r2SCAN+rVV10 gives amorphous 69SnO2–31ZnO (mol%) (remark: a learned potential made the glass) an electronic dielectric constant of 4.24 and an ε_static of 14.0.